Calculated properties

Task: estimate the PBEsol on HSE06 geometries result for an As substitutional on N neighboring a N monovacancy in wurtzite gallium mononitride (P6$_{3}$mc) (charge 0, spin 1/2, about Cs symmetry, nucleus: Ga with 4 N at 1.94 to 1.96 Å, 5.56 Å from the atom with the most spin, mean of 2 alike) (remark: the isotropic part lacks core polarization).
Answer: gallium-69 contact hyperfine constant 44.2 MHz and ⁶⁹Ga anisotropic hyperfine parameter b (A∥ = a + 2b) 1.69 MHz

Q: What does HSE give for a C substitutional on O in β-gallium sesquioxide (charge +1, spin 1/2, on the O site with 3 Ga at a mean 1.87 Å, about Cs symmetry, nucleus: Ga with 5 O at 1.90 to 2.07 Å, 2.99 Å from the atom with the most spin) (remark: this charge is never the stable one; the isotropic part lacks core polarization)?
A: The gallium-69 contact hyperfine constant is 30.9 MHz and the ⁶⁹Ga anisotropic hyperfine parameter b (A∥ = a + 2b) is 1.96 MHz.

Q: What does r²SCAN on HSE06 geometries give for a N substitutional on O neighboring a Sn substitutional on Ga in monoclinic InGaZnO$_{4}$ (indium gallium zinc oxide) (P2/m) (Ga and Zn ordered in rows, charge +1, spin 1/2, on the O site with 2 Ga and 2 Zn at a mean 2.03 Å, about C1 symmetry, nucleus: Ga with 4 O at 1.86 to 2.23 Å and 1 N at 1.92 Å, 1.92 Å from the atom with the most spin) (remark: the isotropic part lacks core polarization; in a test radical the isotropic part was over 25% off the all-electron value)?
A: The gallium-69 contact hyperfine constant is -101 MHz and the ⁶⁹Ga anisotropic hyperfine parameter b (A∥ = a + 2b) is -1.58 MHz.